formula, space group, system, theory, remark, result, experimental value
Fe3PtB2, "P-1, no. 2", -, r2SCAN, -, maximum local magnetic moment 3.06 μ_B; magnetic polarization J 1.41 T; abs(P(E_F)) 24 %; energy advantage of parallel spin alignment over the best alternative arrangement 33 meV per magnetic atom, -
V3(PO4)2, "P4_332, no. 212", -, r2SCAN+U, -, magnetic moment per atom 0.00 μB/atom, -
Cs3Nb9Sb7, "C2/m, no. 12", -, r2SCAN+rVV10, -, ΔE_f -0.37 eV atom⁻¹, -
Sr3Ga2Ge4O14, P321, (10-10) surface, r2SCAN, -, VBM depth below vacuum 5.67 eV, -
Hf2ReZn, "Fm-3m, no. 225", -, PBEsol, -, density 14.59 g/cm³; N(E_F) 0.49 per eV per atom, -
NiPt2Zn, "P4/mmm, no. 123", -, r2SCAN, -, magnetic moment per atom 0.30 μB/atom, -
SrTa2O6, Imma, -, r2SCAN, -, magnetic moment per atom 0.00 μB/atom, -
LiFe2Al, "I4/mmm, no. 139", -, r2SCAN, -, bulk elastic modulus 103 GPa, -
HfTa2Ir2CuInSn2, "Imm2, no. 44", -, r2SCAN, -, shear modulus μ 77 GPa; modulus of elasticity 199 GPa, -
SrCu9Al4, "I4/mcm, no. 140", -, r2SCAN, -, shear modulus μ 40 GPa; modulus of elasticity 106 GPa, -
Nd3Cu3Sb4, "I-43d, no. 220", -, r2SCAN, -, density 7.96 g/cm³; signed distance to the hull of all other phases (positive above) 0 meV per atom, -
MnNi5, "Cmmm, no. 65", -, r2SCAN, -, density 8.80 g/cm³; signed distance to the hull of all other phases (positive above) 7 meV per atom; cohesion energy 4.54 eV atom⁻¹; N(E_F) 0.63 per eV per atom, -
YScSb, "P4/nmm, no. 129", -, r2SCAN, -, shear modulus μ 47 GPa; modulus of elasticity 116 GPa, -
BaCu9Al4, "R-3m, no. 166", -, r2SCAN, -, cell volume per atom 15.1 Å³ per atom, -
LaPaO4, "R-3m, no. 166", -, r2SCAN, -, density 8.48 g/cm³; signed distance to the hull of all other phases (positive above) -139 meV per atom; cohesion energy 7.60 eV atom⁻¹, -
CeSc3In4(BO3)8, R-3, -, HSE06, the magnetic order is undecided, magnetic moment per atom 0.03 μB/atom, -
Sc2HfC3, "Immm, no. 71", (112) surface plane, the study of adsorption in HSE06 (starting from r2SCAN's structures), -, adsorption energy E_ads of O at the HSE06 level -2.76 eV, -
CrVO4-type InPO4, Cmcm, -, HSEsol, -, ΔE_f -2.21 eV atom⁻¹, -
MgHgGeTe4, "I-4, no. 82", silver interstitial, r2SCAN+rVV10, "in a cell of 14 atoms, may include the filling of a band", binding energy for single-Ag insertion -0.65 eV, -
Li3Zr12O8N8, "P2/m, no. 10", -, r2SCAN, -, bulk elastic modulus 137 GPa, -
GeS2, "I-43m, no. 217", -, r2SCAN+rVV10, -, shear modulus μ 11 GPa; modulus of elasticity 27 GPa, "GeS2 (amorphous): shear modulus = 8.9 GPa, Young's modulus = 20 GPa"
Pt7Zn, "Fm-3m, no. 225", -, r2SCAN, -, shear modulus μ 69 GPa; modulus of elasticity 189 GPa, -
(COS)(CO2)5, P21, N on O's site, "the study of a defect (r2SCAN+rVV10, along one configuration coordinate)", -, room-temperature linewidth of the acceptor emission band 0.42 eV; HR factor of the defect 5.0, -
Y2ScSiC, Cmcm, -, r2SCAN, -, maximum local magnetic moment 0.17 μ_B; magnetic polarization J 0.00 T; abs(P(E_F)) 0.00 %; energy advantage of parallel spin alignment over the best alternative arrangement -16 meV per magnetic atom, -